First-principles data

When the initial uptake of HfCl4 after the inhibitor aniline (100 Pa; a full layer wherever it stays) on clean TiN(100) versus amorphous SiO<sub>2</sub> with a surface OH density of 4.1 per nm² (precursor at 10 Pa) is calculated with transition-state theory on rev-vdW-DF2//r2SCAN+rVV10 (no better than guessing on published processes) (remark: this method missed its lab check on sticking probabilities; first steps on ideal surfaces, not a film's selectivity; one patch of a glass that a learned potential made; the slab has a lower form; this approach missed its lab check on selectivity; uptake on TiN(100) is rough), the log₁₀ of the uptake-rate ratio of TiN(100) to SiO<sub>2</sub> at 150 °C is -21.6, the log₁₀ of the uptake-rate ratio of TiN(100) to SiO<sub>2</sub> at 250 °C is -18.0 and the log₁₀ of the uptake-rate ratio of TiN(100) to SiO<sub>2</sub> at 350 °C is -15.3.